Calculated properties

| Crystal | Symmetry | System | Functional | Result |
|---|---|---|---|---|
| AgZn2InSe4 | Pmn21 | light: sun, lifetime: 1, gap: HSE06, bands: semilocal | a photovoltaic cell's simulation (drift-diffusion, with HSE06's gap and AMSET on r2SCAN's bands) | PCE under solar illumination 18.4 %; open-circuit voltage under solar illumination 0.89 V; J_sc/P_in under sunlight 261 mA/W; fill factor (FF) under sunlight 79 % |
| In3Te4Br | Cc | - | a photovoltaic cell's simulation (drift-diffusion, with HSE06's gap and AMSET on r2SCAN's bands) | PCE under solar illumination 15.9 %; fill factor (FF) under sunlight 79 %; J_sc/P_in under sunlight 240 mA/W; open-circuit voltage under solar illumination 0.84 V |
| ZnAlAsTe | R3m | light: sun, lifetime: 1, gap: HSE06, bands: semilocal | a photovoltaic cell's simulation (drift-diffusion, with HSE06's gap and AMSET on r2SCAN's bands) | PCE under solar illumination 17.5 %; open-circuit voltage under solar illumination 0.96 V; J_sc/P_in under sunlight 227 mA/W; fill factor (FF) under sunlight 80 % |
| CdAl2SnAs4 | Pmn21 | - | a photovoltaic cell's simulation (drift-diffusion, with HSE06's gap and AMSET on r2SCAN's bands) | PCE under solar illumination 17.7 %; fill factor (FF) under sunlight 79 %; J_sc/P_in under sunlight 287 mA/W; open-circuit voltage under solar illumination 0.78 V |